First-principles data

- LiVO3 (lithium metavanadate) (space group Ama2, #40): r²SCAN+rVV10 volume 13 Å³ per atom
- Ca6Cu5Si7 (space group P-62m, #189): r2SCAN density 3.46 g/cm³, energy above competing phases -2 meV/atom, cohesive energy 4.07 eV/atom, states at Fermi level 0.26 per eV per atom
- LaOBr (lanthanum oxybromide) (space group P4/nmm, #129): r2SCAN electronic permittivity by r2SCAN 4.30
- RbGdRu4P4 (space group P4/mmm, #123): r2SCAN shear modulus 54 GPa, Young's modulus 133 GPa
- SrCrSb (space group P4/nmm): HSE06 calculated band gap 0.6 eV
- CuPtO3 (space group Cmmm, #65): PBE density 8.67 g/cm³, energy above competing phases 71 meV/atom, cohesive energy 4.13 eV/atom, states at Fermi level 0.58 per eV per atom
- Ac2FeAlO6 (space group P4/mmm): r²SCAN+U volume 12 Å³ per atom
- Li8Au2S5 (space group I4/m, #87): r2SCAN density 4.04 g/cm³, energy above competing phases 2 meV/atom, cohesive energy 3.52 eV/atom